Computed values

Formula & Symmetry & System & Method & Remark & Result \\
\hline
Pt$_{5}$Ag$_{3}$ & Cm, #8 & point defect $\mathrm{Fe_{Pt}}$ (site 1 of 3), 1 in 20 & DFT-r2SCAN & - & N(E) within ~0.4 eV of E$_{F}$ 0.680 states/eV per atom; spin polarization near the Fermi level -4.74 %; net magnetic moment of the simulation cell (spin only) 4.172 Bohr magnetons; highest spin magnetic moment among all atomic sites 3.541 Bohr magnetons \\
KAuCl2 (11-20) & P63/mmc, #194 & 12.4 Å thick film & DFT-PBEsol & - & EA 2.46 eV \\
BaSr8Ca4 & I4/m & - & DFT-PBEsol & without LO-TO splitting & maximum zone-center phonon frequency (no LO-TO splitting) 122 cm⁻¹ \\
L12 FePt$_{3}$ & - & - & PBEsol+DMFT & not the ground state & long-time d-shell moment in the paramagnet (maximum over sites) 2.893 Bohr magnetons; maximum instantaneous local moment of a d shell 3.039 Bohr magnetons \\